Computed values

Within r²SCAN+rVV10, EtCOOH adsorbed on Si(100)-(2×1), with one Cl on each dimer atom (coverage 0.85 per nm², reacted: 1 of its O on 1 Si, 1 of its C on 1 Si, inserted into a surface bond, and in the surface 1 Si-Si bond opened) (remark: not checked against measurements; other products may be lower) is found to have an adsorption energy with surface reaction, referenced to the gas-phase molecule (exothermic negative) of -0.35 eV.

Within scalar-relativistic LDA, a single gas-phase pair of neutral Ti and Br atoms (lowest-energy state found, with respect to the isolated atoms) (remark: not checked against measurements) is found to have an interatomic potential at 0.25 Å of 8250.7 eV, an interatomic potential at 0.3 Å of 5383.1 eV, an interatomic potential at 0.35 Å of 3725.9 eV, an interatomic potential at 0.4 Å of 2601.3 eV, an interatomic potential at 0.45 Å of 1817.9 eV and an interatomic potential at 0.5 Å of 1308.5 eV.

Within r²SCAN + dilute-defect thermodynamics with r²SCAN vibrations, the ruthenium self-interstitial (Ru_i) in RuSi (space group Pm-3m, no. 221) (near-⟨110⟩ Ru-Ru split interstitial on the Ru site) (remark: not checked against measurements) is found to have a log10 of the equilibrium defect site fraction (per lattice site) at 400 °C, on-stoichiometry of -55.1, a log10 of the equilibrium defect concentration per lattice site at 400 °C with 0.2 at.% excess Ru of -54.6 and a log10 of the equilibrium defect concentration per lattice site at 400 °C with 0.2 at.% excess Si of -55.5.

the gas-phase dissociation InMe2(PH3)⁻ (in loosely held pieces) → InMe(PH3)⁻ + CH3 was studied in ωB97M-V//ωB97X-D3(BJ) (remark: not checked against measurements), where its 0 K dissociation energy equals 2.32 eV.